DFT results

formula; space group; theory; bulk elastic modulus [GPa]
Hf2TaN2; No. 160; DFT-PBEsol; 257
MgBe3Se4; No. 215; DFT-r2SCAN; 70
Ni4SiP6S; No. 146; DFT-r2SCAN; 151
Mg2HgZnSe4; I-42m; r2SCAN+rVV10; 55